{"formula": "the reaction CF3C(O)2CHC(CF3)O* → CHC(CF3)O* + CF3C(O)O* on Ru(0001)", "xc": "RPBE//rev-vdW-DF2", "forward activation barrier from the adsorbed reactant [eV]": 0.16}
{"formula": "decomposition step of surface-bound cyclic C(CH₂CH₃)CH₂CH₂CHCHCH to cyclic C(CH₂CH₃)CH₂CHCHCHCH plus adsorbed H on Mo(110)", "xc": "optB88-vdW//rev-vdW-DF2", "remark": "the same calculation in rev-vdW-DF2 missed its lab check", "forward activation barrier from the adsorbed reactant [eV]": 0.20, "ETS − E(gas-phase reactant) [eV]": -2.31}